Simulation summary

When KBa4B3P6 in Im-3m (gap: G0W0) is calculated with the Bethe-Salpeter equation (on r2SCAN's bands), the BSE binding energy of the lowest singlet exciton is 0.208 eV and the splitting between the lowest singlet exciton and the first bright exciton is 38 meV.